## SrSn3O4 (P-62c), on the lattice of BaSn3O4
HSE06 results
mean distance to the nearest neighbour: 2.173 Å
mean distance from the Sr site to its 8 nearest neighbours: 2.872 Å

## rhombohedral Cu3VSe3Te (#160), same cell size and shape as Cu3NbSe3Te
r2SCAN results
mean distance to the nearest neighbour: 2.398 Å
mean distance from the V site to its 10 nearest neighbours: 2.681 Å

## PdSi2 (Fm-3m), on the lattice of NiSi2
r2SCAN results
mean distance to the nearest neighbour: 2.331 Å
mean distance from the Pd site to its 8 nearest neighbours: 2.331 Å

## rhombohedral Ag2PtF6 (#148), under +2.25% shear between [1-100] and [0001]
r2SCAN results
mean distance to the nearest neighbour: 2.054 Å
shortest distance from Ag to its first shell of neighbours: 2.429 Å
longest distance from Ag to its first shell of neighbours: 2.646 Å

## monoclinic TaAu4 (#12), same cell size and shape as VAu4
PBEsol results
mean distance to the nearest neighbour: 2.791 Å
mean distance from the Ta site to its 12 nearest neighbours: 2.837 Å

## cubic CaPdAg4 (#216), (111) plane strained biaxially by +1%, remaining dimensions unchanged
r2SCAN results
mean distance to the nearest neighbour: 2.890 Å
shortest distance from Ca to its first shell of neighbours: 3.220 Å
longest distance from Ca to its first shell of neighbours: 3.373 Å

## rhombohedral perovskite KNbO3, under +4.5% shear between [11-20] and [1-100]
r2SCAN results
mean distance to the nearest neighbour: 2.054 Å
shortest distance from O to its first shell of neighbours: 1.867 Å
longest distance from O to its first shell of neighbours: 2.213 Å

## orthorhombic HfSnO4 (#65), (001) plane strained biaxially by +1%, remaining dimensions unchanged
r2SCAN results
mean distance to the nearest neighbour: 2.083 Å
shortest distance from O to its first shell of neighbours: 2.079 Å
longest distance from O to its first shell of neighbours: 2.103 Å

## Cu2ZnCdV2O8 (C2/m), +4.5% biaxial strain in the (001) plane, other dimensions held
r2SCAN results
remark: doubtful: two programs disagree under PBEsol
mean distance to the nearest neighbour: 1.829 Å

## tetragonal CaCo2SiGa (#107), same cell size and shape as CaCo2SiSb
r2SCAN results
mean distance to the nearest neighbour: 2.456 Å
mean distance from the Ga site to its 4 nearest neighbours: 2.364 Å

## rhombohedral CsBrF6 (#166), (11-20) plane strained biaxially by +2.25%, remaining dimensions unchanged
HSE06 results
mean distance to the nearest neighbour: 2.053 Å
shortest distance from Cs to its first shell of neighbours: 3.395 Å
longest distance from Cs to its first shell of neighbours: 3.454 Å

## orthorhombic AuGa2 (#72)
PBEsol results
mean distance to the nearest neighbour: 2.593 Å
lattice constant a: 6.219 Å
lattice constant b: 6.247 Å
lattice constant c: 5.427 Å
mean distance from the Ga site to its 5 nearest neighbours: 2.709 Å